{"compound": "TeS2", "space_group": "R-3m", "system": "+3.6% uniaxial strain along [11-20]", "method": "rev-vdW-DF2", "volume [Å³ per atom]": 25}
{"compound": "Al3AsP2", "space_group": "Imm2", "method": "GFN1-xTB (tight binding)", "lowest optical phonon at the zone centre (negative if imaginary) [cm⁻¹]": 87.77}
{"compound": "CoPd2Si6", "space_group": "P-3m1", "method": "DFT (LDA)", "remark": "doubtful: it includes the strain energy of another functional's geometry", "formation energy [eV per atom]": -0.4}
{"compound": "CuScSi", "space_group": "P63/mmc", "system": "+1.6% biaxial strain in the (0001) plane", "method": "DFT-PBEsol", "lowest optical phonon at the zone centre (negative if imaginary) [cm⁻¹]": -174.6}
{"compound": "GaKSi", "space_group": "P63/mmc", "method": "DFT-r2SCAN", "formation energy [eV per atom]": -0.2}
{"compound": "Mg6NPSb2", "space_group": "Fm-3m", "method": "GAM", "lowest optical phonon at the zone centre (negative if imaginary) [cm⁻¹]": 67.60}
{"compound": "CuZr3", "space_group": "P4/mmm", "method": "DFT-HSE06", "density of states within about 0.2 eV of the Fermi level [states/eV per atom]": 0.531}
{"compound": "Zn5S3Te2", "space_group": "R3m", "method": "DFT-HSE06", "calculated smallest direct gap [eV]": 1.186}
{"compound": "AlB7N8", "space_group": "P3m1", "method": "RS-DDH", "calculated smallest direct gap [eV]": 6.508}
{"compound": "SrMgCu2Si2", "space_group": "P-3m1", "method": "DFT-HSE06", "elastic constant C33 [GPa]": 106.5, "elastic constant C44 [GPa]": 39.61, "Poisson's ratio (Hill average)": 0.217, "longitudinal speed of sound in a polycrystal [km/s]": 5.571, "transverse speed of sound in a polycrystal [km/s]": 3.350, "elastic Debye temperature [K]": 417.2}
{"compound": "N3VZr2", "space_group": "Amm2", "system": "on the lattice of Nb2VN3", "method": "DFT-r2SCAN", "electron-phonon coupling constant λ": 0.484, "electrons' mean free path at 300 K [nm]": 4.281}
{"compound": "YZrPtPd", "space_group": "F-43m", "method": "BLYP", "density of states within about 0.2 eV of the Fermi level [states/eV per atom]": 0.871, "mean Fermi velocity [10⁵ m/s]": 3.963}
{"compound": "Ag2HgS4Sn", "space_group": "I-42m", "method": "PET-MAD-S 1.6 (machine-learned potential)", "shear modulus (Hill average) [GPa]": 11.37, "Young's modulus (Hill average) [GPa]": 31.85, "elastic constant C11 [GPa]": 60.10, "elastic constant C12 [GPa]": 49.68, "elastic constant C13 [GPa]": 48.76, "elastic constant C33 [GPa]": 63.80}
{"compound": "SSe3Tl2Y2", "space_group": "P3m1", "method": "DFT-PBEsol", "elastic Debye temperature [K]": 214.8}
{"compound": "S6Se2SnTiZr2", "space_group": "Cm", "method": "rVV10", "density of states within about 0.4 eV of the Fermi level [states/eV per atom]": 0.170, "shear modulus (Hill average) [GPa]": 19.28, "Young's modulus (Hill average) [GPa]": 49.05, "highest zone-centre vibration of the computed cell [cm⁻¹]": 327.1, "Poisson's ratio (Hill average)": 0.272}
{"compound": "Cu6Ga2N", "space_group": "Fm-3m", "method": "MS2", "volume [Å³ per atom]": 12}